Calculated properties

PET-MAD-S 1.6 (machine-learned potential) gives ordered LuAs₀.₇₅P₀.₂₅ (space group Pm3̄m) a cell volume per atom of 22 Å^3/atom. DFT (PBEsol) predicts that the hafnium nickel silicide HfNiSi (space group F-43m, no. 216) has a cell volume per atom of 16 Å^3/atom.